When monoclinic KMgBr2Cl (P21/m) is calculated with HSE06, the calculated smallest direct band-gap energy Eg,dir is 5.58 eV and the calculated band gap including spin-orbit coupling is 5.47 eV. When NbIrCuAl (F-43m) is calculated with r2SCAN, the calculated smallest direct band-gap energy Eg,dir is 1.08 eV and the calculated band gap including spin-orbit coupling is 0.07 eV.